Simulation summary

Cl-modified Al(111) (3.6 Cl nm⁻² added to the bare surface), recoil ejection of Cl from the surface, kick along the outward normal to the Cl atom, which has 1 Cl-Al bond to the surface and is outermost, 0.83 nm² cell at 0 K, one trajectory after a recoil of 4.139 eV, the departing fragment being the kicked atoms with any ligands that hung on them, less any that have broken away / r2SCAN molecular dynamics / decelerating force on the departing fragment at 12.92 fs: 2.25 eV/Å / decelerating force on the departing fragment at 24.31 fs: 2.37 eV/Å / decelerating force on the departing fragment at 41.51 fs: 2.41 eV/Å / decelerating force on the departing fragment at 88.75 fs: -4.79 eV/Å / decelerating force on the departing fragment at 120.57 fs: 2.04 eV/Å
fluorinated α-Al2O3(1-102), with 8.2 terminal F and 8.2 bridging F per nm², recoil ejection of AlF from the surface, kick along the outward normal to the group AlF as a whole with ligands that it shared with its neighbours, which has 5 Al-O and 2 F-Al bonds to the surface and whose Al lies 3.19 Å below the highest atom, 1.22 nm² cell at 0 K, one trajectory after a recoil of 21.16 eV, the departing fragment being the kicked atoms with any ligands that hung on them, less any that have broken away / r2SCAN molecular dynamics / decelerating force on the departing fragment at 59.94 fs: 2.61 eV/Å / decelerating force on the departing fragment at 72.04 fs: 1.29 eV/Å / decelerating force on the departing fragment at 87.09 fs: 3.46 eV/Å / decelerating force on the departing fragment at 105.87 fs: -7.61 eV/Å / decelerating force on the departing fragment at 122.83 fs: -2.89 eV/Å / decelerating force on the departing fragment at 140.15 fs: 5.67 eV/Å
initially clean asymmetric-dimer Si(100)-p(2×2) with Br added to a coverage of 8.5 × 10¹⁴ atoms/cm², recoil ejection of Br from the surface, kick along the outward normal to the Br atom, which has 1 Br-Si bond to the surface and is outermost, 1.18 nm² cell at 0 K, one trajectory after a recoil of 3.668 eV, the departing fragment being the kicked atoms with any ligands that hung on them, less any that have broken away / r2SCAN molecular dynamics / decelerating force on the departing fragment at 17.47 fs: 1.80 eV/Å / decelerating force on the departing fragment at 38.66 fs: 2.19 eV/Å / decelerating force on the departing fragment at 66.48 fs: 2.25 eV/Å / decelerating force on the departing fragment at 126.1 fs: 0.62 eV/Å / decelerating force on the departing fragment at 233.42 fs: -1.06 eV/Å / decelerating force on the departing fragment at 281.12 fs: 0.71 eV/Å
H-modified W(110) (21.2 H nm⁻² added to the bare surface), recoil ejection of W from the surface, kick along the outward normal to the W atom, which has 10 W-W and 4 W-H bonds to the surface and lies 1.21 Å below the highest atom, 0.85 nm² cell at 0 K, one trajectory after a recoil of 10.82 eV, the departing fragment being the kicked atoms with any ligands that hung on them, less any that have broken away / r2SCAN molecular dynamics / decelerating force on the departing fragment at 216.29 fs: 0.74 eV/Å / decelerating force on the departing fragment at 308.64 fs: -0.30 eV/Å / decelerating force on the departing fragment at 387.36 fs: -0.47 eV/Å / decelerating force on the departing fragment at 468.47 fs: -0.93 eV/Å